| compound | space group | case | functional | D(E) averaged from about 0.2 eV below to about 0.2 eV above E_F [states/eV per atom] | spin polarisation near the Fermi level [%] | largest atomic spin magnetic moment [μ_B] |
|---|---|---|---|---|---|---|
| CoCu2Al2 intermetallic | I4mm, #107 | (110)-oriented surface, d_slab = 8.4 Å | r²SCAN+rVV10 | 0.346 | -18.71 | 1.736 |